Neutral interstitial H (Hᵢ) in Ir₇Zr (Fm3̄m, No. 225) (supercell size: 32 atoms) was studied in r2SCAN, where its greatest distance moved by any host atom equals 0.032 Å.
Bi substituting for Sn (Bi_Sn) in Sn₃Y₂La₃ (P6₃/mcm, No. 193) (1 out of 12) was studied in LDA, where its density of states N(E) averaged over approximately EF ± 0.4 eV equals 0.963 states/eV per atom.
magnesium polonide (F4̄3m, No. 216) was studied in r2SCAN, where its Voigt–Reuss–Hill shear modulus equals 11.46 GPa, its E_VRH equals 30.74 GPa, its C11 equals 41.48 GPa, its C12 equals 27.60 GPa, its C44 equals 16.04 GPa and its Hill-averaged Poisson ratio equals 0.341.
Sn₃In₃SrBa₂H₃ (R3, No. 146) was studied in PBEsol, where its computed band gap Eg equals 0.46 eV.
Within HSE06, Os substituting for Fe (Os_Fe) in FeSc₃C₃ (Cmcm, No. 63) (1 out of 4) (remark: doubtful) is found to have a ΔE_sub of -1.27 eV.
Within LDA (VWN), Zr₇Hf₂ (P6̄2m, No. 189) is found to have a density of states N(E) averaged over approximately EF ± 0.4 eV of 1.199 states/eV per atom.
The (100) surface of CoZrSi (P4/nmm, No. 129) (13.0 Å thick film) was studied in r2SCAN, where its work function Φ equals 3.90 eV.
Within r2SCAN, a neutral La-site vacancy (V_La) (next to 1 La, 12 Rh and 3 Sr) in Rh₈La₃Sr (R3m, No. 160) (36-atom host supercell, chemical potentials taken from the elemental phases) is found to have a defect formation enthalpy ΔHf of 2.94 eV.
The (010) surface of MoTi (Pmmn, No. 59) (4.7 Å thick film) was studied in PET-OMAD-S (machine-learned potential), where its surface energy per unit area equals 2.66 J m-2.
Within r2SCAN+rVV10, the (100) surface of Mn₂YPN (Cmcm, No. 63) (3.6 Å thick film) is found to have a magnetic moment per atom of 1.80 Bohr magnetons per atom.
Within HISS, the (110) surface of Sc2RuCo (P4/mmm) (6.6 Å film) is found to have a density of states N(E) averaged over approximately EF ± 0.2 eV of 0.641 states/eV per atom.
The (001) surface of Ti₄TaC₅ (I4/m, No. 87) (4.3 Å thick film) was studied in r2SCAN, where its surface energy per unit area equals 1.97 J m-2.
Within r2SCAN, the (112̄0) surface of AlZnPS (R3m, No. 160) (17.2 Å thick film) is found to have an EA of 3.80 eV.
Within r2SCAN+SOC, PoSe₃ (Im3̄m, No. 229) is found to have a density of states N(E) averaged over approximately EF ± 0.4 eV of 0.557 states/eV per atom.
Within vdW-DF-cx, a neutral O-site vacancy (V_O) in Cd₂Rb₂OSe₂ (C2/m, No. 12) (28-atom host supercell, chemical potentials taken from the elemental phases) (remark: doubtful: it includes the strain energy of another functional's geometry) is found to have a defect formation enthalpy ΔHf of 2.83 eV.
The (110) surface of W2IrPt (P4/mmm) (5.8 Å film) was studied in HSE12s (remark: doubtful), where its density of states N(E) averaged over approximately EF ± 0.2 eV equals 0.688 states/eV per atom.